Simulation summary

pseudowollastonite (monocalcium silicate) (C2/c) / r²SCAN / rigidity modulus 51.2 GPa / tensile modulus 129 GPa / Poisson's coefficient ν 0.26 / density 2.92 g/cm3 / B 87.3 GPa / universal anisotropy index (5G_V/G_R + K_V/K_R − 6) 0.45 [experiment: CaSiO3 (perovskite, Pm-3m): bulk modulus = 232 GPa (298 K, isothermal); CaSiO3 (α, P-1): density = 2.912 g/cm³]
Y4Ag3In2 (C2/m) / r²SCAN / rigidity modulus 24.5 GPa / tensile modulus 65.1 GPa / Poisson's coefficient ν 0.33 / density 6.88 g/cm3 / B 63.4 GPa / universal anisotropy index (5G_V/G_R + K_V/K_R − 6) 0.69
Ti6Bi2As (titanium bismuth arsenide) (P-62m) / r²SCAN / intraband plasma frequency 1.78 eV / RMS Fermi velocity 1.72 ×10⁵ m/s / λ × ρ_0 28.3 ×10⁻¹⁶ Ω m² / smallest intraband plasma frequency 1.50 eV / ħω_p (max) 2.24 eV / resistivity scaling figure of merit ρλ for the best axis 17.5 ×10⁻¹⁶ Ω m²
alpha-caesium pentaborate / r2SCAN shifted to the HSE06 gap / b-axis refractive index at 589 nm 1.54 / refractive index n for 589 nm light polarised almost normal to the a–b plane 1.56 / refractive index at 589 nm in a direction 5° from the a axis 1.60
intermetallic Lu2Pd2In (P4/mbm) / r²SCAN / width of the energy range where the principal components of Re ε differ in sign 0.00 eV / average interband contribution to Im(ε) in the 800–2500 nm range 44
Se2Ta2Te (C2/m) / r2SCAN+rVV10 / heat of formation -0.7 eV atom⁻¹
Bi3TiO7 (bismuth titanium oxide) (C2221) / HSE / calculated band-gap energy 0.1 eV
CaPaF6 (Fm-3m) / r²SCAN / Pa 6d PDOS per atom integrated over occupied states 1.1 / occupied Pa 6d band centre relative to the VBM -7.19 eV / Pa 5f PDOS per atom integrated over occupied states 1.7 / occupied Pa 5f band centre relative to the VBM -2.57 eV / F 2p PDOS per atom integrated over occupied states 5.5 / occupied F 2p band centre relative to the VBM -6.52 eV